Calculated properties

Crystal; Case; Theory; Remark; Result
(110)-oriented silicon with hydrogen surface termination outside the reaction site; "band of the Si-Cl stretch of Cl bonded to Si (mixed with the motion of the slab's own bonds; one mode per cell) at the reacting site after the step SiH3Cl(g) → SiH3* + Cl* (at two bonded surface atoms (bare Si and bare Si)), 1.3 nm² cell"; r²SCAN+rVV10; the product may have lower forms; "average length of the stretching bonds 2.091 Å; longitudinal interatomic force constant (Cartesian IFC) of the bond 12.5 eV/Å²; participation of the named motion in the band 70 %"
(0001)-oriented β-Si3N4 with 6.0 NH2 and 6.0 NH surface species per nm²; band of the N-H stretch of weakly hydrogen-bonded NH bonded to two Si (one mode per cell) at the reacting site before the step N-H* + SiMe2(NMe2)2 → N-SiMe(NMe2)2* + CH4, 1.5 nm² cell; DFT-PBEsol; -; average length of the stretching bonds 1.040 Å
amorphous SiO2 with 4.1 OH/nm²; "band of the Si-O stretch of OH bonded to Si (mixed with the motion of the slab's own bonds; 2 modes per cell) at the reacting site after the step O-H* + O-SiMe2(NMe2)* → (O)2SiMe2* + HNMe2 (earlier: SiMe2(NMe2)2 binds at O-H and loses NMe2 as HNMe2), 1.5 nm² cell"; rev-vdW-DF2; "one small patch, and a learned potential made the glass; the product may have lower forms"; average length of the stretching bonds 1.624 Å
hydroxyl-terminated α-Al2O3(0001) (15.3 μ-OH/nm²); "band of the O-H stretch of OH bonded to two Al (the higher in wavenumber of 2 such; one mode per cell) at the reacting site before the step O-H* + SiH3(NSi2H6) → O-SiH3* + disilazane, 1.4 nm² cell"; rev-vdW-DF2; -; average length of the stretching bonds 0.968 Å